Calculated properties

Within DFT-LDA, orthorhombic ReCl₄ (Cmmm) is found to have a total magnetic moment per atom of 0.00 Bohr magnetons per atom.

cubic CaFe₇O₁₂ (Im3̄) was studied in DFT (PBEsol) (remark: not the ground state), where its total magnetic moment per atom equals 0.70 Bohr magnetons per atom.

trigonal V₂Sn₃Se₁₀ (P3̄m1) (2 GPa) was studied in DFT-LDA, where its total magnetic moment per atom equals 0.15 Bohr magnetons per atom.

Within DFT (r2SCAN), CrHfTaC3 (Imm2) is found to have a total magnetic moment per atom of 0.42 Bohr magnetons per atom.

hexagonal Co₄PdRu₃ (P6̄m2) was studied in rSCAN (remark: not the ground state), where its total magnetic moment per atom equals 0.98 Bohr magnetons per atom.

tetragonal Fe₂PtAl₃ (P4/mmm) (+2% axial strain along [100] at fixed cross-section) was studied in DFT (PBEsol), where its total magnetic moment per atom equals 0.09 Bohr magnetons per atom.

Within DFT (r2SCAN), tetragonal CoNi₂Ga (P4/mmm) ((001) in-plane biaxial strain of -1%) is found to have a total magnetic moment per atom of 0.55 Bohr magnetons per atom.

Within DFT (PBEsol), monoclinic Sr₃RuO₆ (C2/m) (-1% [100] uniaxial strain) is found to have a total magnetic moment per atom of 0.20 Bohr magnetons per atom.

tetragonal V₂GaS₄ (I4₁/amd) (-2% [110] uniaxial strain) was studied in DFT (PBEsol), where its total magnetic moment per atom equals 0.00 Bohr magnetons per atom.

Within DFT (r2SCAN), hexagonal NbMnGaC (P6̄m2) is found to have a total magnetic moment per atom of 0.75 Bohr magnetons per atom.

rhombohedral Tl₄MnPbF₁₂ (R3̄m) (6 GPa) was studied in LAK, where its total magnetic moment per atom equals 0.17 Bohr magnetons per atom.

hexagonal CuCrO₂ (P6₃/mmc) ((0001) in-plane biaxial strain of +0.75%) was studied in DFT (r2SCAN), where its total magnetic moment per atom equals 0.75 Bohr magnetons per atom.

Within DFT (r2SCAN), tetragonal Ag₂MnGeS₄ (I4̄) (magnetic configuration: parallel) is found to have a total magnetic moment per atom of 0.62 Bohr magnetons per atom.

hexagonal ordered Ta₀.₅Nb₀.₅Co₂ (P6₃mc) (FM ordering) was studied in DFT (r2SCAN), where its total magnetic moment per atom equals 1.22 Bohr magnetons per atom.

tetragonal MgCoPt₂B (P4/mmm) (at the lattice parameters of MgCoNi₂B) was studied in SCAN, where its total magnetic moment per atom equals 0.19 Bohr magnetons per atom.

trigonal CoAg₄Cu₃ (P3m1) ((101̄0) in-plane biaxial strain of +1.5%) was studied in DFT (PBEsol), where its total magnetic moment per atom equals 0.21 Bohr magnetons per atom.

Within EV93, TaMnSe5 (P21/m) (+0.75% uniaxial strain along [010]) (remark: not the ground state) is found to have a total magnetic moment per atom of 0.54 Bohr magnetons per atom.

Within DFT (PBEsol), rhombohedral Ce₂SeH₄ (R3̄m) is found to have a total magnetic moment per atom of 0.28 Bohr magnetons per atom.

trigonal Mn₂Pt₃Zn (P3̄m1) (at the lattice parameters of Mn₂Co₃Zn) was studied in BEEF-vdW, where its total magnetic moment per atom equals 1.34 Bohr magnetons per atom.

Within hybrid DFT (HSE06), orthorhombic MnCo₃Pd (Imm2) ((010) in-plane biaxial strain of -3.6%) is found to have a total magnetic moment per atom of 1.99 Bohr magnetons per atom.

hexagonal URuGa (P6̄2m) (+0.75% [0001] uniaxial strain) was studied in DFT (r2SCAN), where its total magnetic moment per atom equals 0.65 Bohr magnetons per atom.

monoclinic MnCoO₄ (P2₁) was studied in DFT-LDA (remark: doubtful), where its total magnetic moment per atom equals 0.33 Bohr magnetons per atom.

Within rev-vdW-DF2, W2VSnS8 (P3m1) is found to have a total magnetic moment per atom of 0.08 Bohr magnetons per atom.

Within HSE12s, orthorhombic Mn₅Fe (Cmmm) is found to have a total magnetic moment per atom of 4.26 Bohr magnetons per atom.